## Mg2Pb2SnS5 [R3m, No. 160], -2.4% [0001] uniaxial strain
vdW-DF-C09 results
average volume per atom: 22 Å3/atom

## Rb2Sb2STe2Se [P1]
AM05 results
average volume per atom: 40 Å3/atom

## Hg2Zn4SeTe5 [P3m1]
DFT (PBEsol) results
lowest ω_opt(Γ) (< 0 if imaginary): 18.57 cm-1

## ScPdSn [F-43m, No. 216]
DFT (PBEsol) results
bulk modulus: 105 GPa

## Ruddlesden–Popper Sr4Ti3O10, ε_biax = +0.8% in the (110) plane
r2SCAN meta-GGA results
remark: without LO-TO splitting
maximum zone-center phonon frequency (no LO-TO splitting): 716 cm-1

## rubidium dichloroiodate (RbICl2) [P63/mmc, No. 194]
r²SCAN+SOC results
electron effective mass m*: 1.08 m_0

## TlTeS [P1, No. 1]
PET-OMat-S (machine-learned potential) results
average volume per atom: 33 Å3/atom

## Mg6AgZn [I4/mmm, No. 139]
LAK results
average volume per atom: 20 Å3/atom

## Ba2AuP [Fm-3m, No. 225], ε_biax = -0.75% in the (111) plane
r2SCAN meta-GGA results
calculated direct gap Eg,dir: 1.147 eV

## Ti3CuZn2 [P4/mmm, No. 123]
MACE-MPA-0 (machine-learned potential) results
heat of formation: -0.1 eV per atom

## NbAl5 [Amm2, No. 38]
r2SCAN meta-GGA results
mean density of states in a window of roughly ±0.2 eV centred on EF: 0.359 states/eV per atom
directionally averaged bare plasma frequency: 5.265 eV
directionally averaged resistivity–mean free path product: 14.39 10⁻¹⁶ Ω m²

## Cr4Ru [I4/m]
r2SCAN meta-GGA results
mean density of states in a window of roughly ±0.2 eV centred on EF: 1.074 states/eV per atom

## Au2In3Sn [P-4m2, No. 115]
r²SCAN+SOC results
average volume per atom: 24 Å3/atom

## GdCuMnGe2 [I-4m2, No. 119], ε_biax = -2.4% in the (100) plane
DFT (PBEsol) results
lowest ω_opt(Γ) (< 0 if imaginary): 104.0 cm-1

## weberite-type La3TaO7 [Cmcm], -2% uniaxial strain along [010]
DFT (PBEsol) results
lowest ω_opt(Γ) (< 0 if imaginary): 43.71 cm-1
mean high-frequency relative permittivity: 4.949
orientationally averaged refractive index in the long-wavelength limit: 2.225

## ordered HgS0.5Te0.5 [P3m1, No. 156]
r²SCAN0 results
remark: doubtful: the k-mesh, or the interpolation on it, may be too coarse
calculated band gap: 0.4 eV

## BeZnS2 [Pmn21, No. 31]
PET-OMAD-S (machine-learned potential) results
lowest ω_opt(Γ) (< 0 if imaginary): 85.28 cm-1
lattice thermal conductivity at 300 K, averaged over x, y and z: 20.52 W m⁻¹ K⁻¹
average lattice thermal conductivity of the isotopically pure crystal at 300 K: 21.69 W m⁻¹ K⁻¹

## Ga6AlAsSb6 [Imm2], -1% uniaxial strain along [100]
HSE06 hybrid DFT results
a: 4.253 angstrom
lattice parameter b: 30.10 angstrom
c lattice constant: 6.097 angstrom
crystallographic density Dx: 5.323 g/cc
mean NN distance: 2.597 angstrom
shortest Al–X distance (X in the first shell): 2.526 angstrom

## ordered Sc3Al0.5Ga0.5N [Fm-3m, No. 225]
MS1 results
heat of formation: -1.1 eV per atom

## In3Ga2Al2As7 [I-4m2, No. 119]
PET-MAD-S 1.6+D3(BJ) (machine-learned potential) results
lowest ω_opt(Γ) (< 0 if imaginary): 40.37 cm-1
lattice thermal conductivity at 300 K, averaged over x, y and z: 15.70 W m⁻¹ K⁻¹
lattice thermal conductivity perpendicular to the c axis at 300 K: 19.07 W m⁻¹ K⁻¹
average lattice thermal conductivity of the isotopically pure crystal at 300 K: 15.78 W m⁻¹ K⁻¹

## PbTe3 [P4/mmm, No. 123], in the unit cell of SnTe3
DFT (PBEsol) results
remark: doubtful: the k-mesh, or the interpolation on it, may be too coarse
mean density of states in a window of roughly ±0.2 eV centred on EF: 0.423 states/eV per atom
average electron speed at the Fermi level: 10.92 10⁵ m/s

## indium orthovanadate (InVO4) [I41/a, No. 88]
PBEsol+SOC results
calculated direct gap Eg,dir: 1.698 eV

## Ba2SrMoO6 [Fm-3m, No. 225]
DD-r²SCANH results
calculated band gap: 4.2 eV

## ordered Hf0.5Ti0.5SnC2 [P3m1, No. 156], ε_biax = -2% in the (11-20) plane
r2SCAN meta-GGA results
strain perpendicular to the (11-20) plane: 1.666 %